Computed values

crystal	symmetry	system	functional	calculated band gap [eV]
Ta$_{4}$ReWMnCr	#25	(3+3) SL	r²SCAN+rVV10	0.00
CaMgSbI	-	atomically thin sheet, two monolayers stacked with a 180° twist, iodine above iodine	HSEsol	2.06